Simulation summary

r²SCAN run on moganite (silica), +3% axial strain in the [100] direction finished: lattice parameter along the a axis = 14.22 Å, b-axis length = 4.849 Å, cell parameter along the c axis = 8.853 Å, density ρ = 2.557 g cm⁻³, average distance from each atom to its closest neighbor = 1.612 Å, minimum distance from O to its nearest neighbors = 1.609 Å [experimental value: unstrained SiO2 (amorphous, fused quartz fiber): density 2.2 g/cm³]
r2SCAN+D3(BJ) run on C20H10N4O2 (P-1), under 1 GPa pressure finished: lattice parameter along the a axis = 3.589 Å, b-axis length = 6.460 Å, cell parameter along the c axis = 14.61 Å, density ρ = 1.674 g cm⁻³, average distance from each atom to its closest neighbor = 1.169 Å, minimum distance from H to its nearest neighbors = 1.028 Å